Calculated properties

crystal; symmetry; system; theory; remark; result
clean ruthenium (0001) surface; -; "reaction [C6H13S]* + Ru(EtCp)2 → EtCp* + [C6H13S]Ru(EtCp) (Ru(EtCp)2 = bis(ethylcyclopentadienyl)ruthenium) at a full inhibitor layer of hexanethiol (bound by HexSH → C6H13S* + ½ H2; 5.7 per nm²), 1.57 nm² supercell, gas pressure 10 Pa"; transition-state theory on rev-vdW-DF2//r2SCAN+rVV10; "not checked against measurements; an inhibitor lifts off the surface, over an unknown barrier; from a constrained structure, not a true saddle; the final products' energy is unknown; with estimated vibrations"; "log10 of the net rate per site in s⁻¹ at 150 °C, ignoring competing reactions -80.8; log10 of the net rate per site in s⁻¹ at 250 °C, ignoring competing reactions -65.7; log10 of the net rate per site in s⁻¹ at 350 °C, ignoring competing reactions -55.4"
O-Ru(CO)₃(tmm·H)* on amorphous Ta₂O₅ (4.7 OH nm⁻²) formed by chemisorption of Ru(tmm)(CO)₃ at a surface O-H site; -; H2 adsorbed, 1.27 nm² supercell; r2SCAN+rVV10; "one patch of a glass that a learned potential made; the slab has a lower form"; "shortest hydrogen–oxygen distance, from the molecule to the surface 2.71 angstrom; q_Bader of the adsorbed molecule 0.00 e"
the gas-phase dissociative ionization e⁻ + Ag(dmae) → Ag + dmae⁺ (rearranged) + 2 e⁻; -; dmae: 2-dimethylaminoethoxo; B2GP-PLYP-D3(BJ)//ωB97X-D3(BJ); not checked against measurements; thermochemical reaction threshold ΔE(0 K) 7.01 eV
CdSe; F-43m; slip by 1/2[1-10] on (110); LDA on r2SCAN geometries; not checked against measurements; γ_us (normal relaxation only) 620 mJ/m²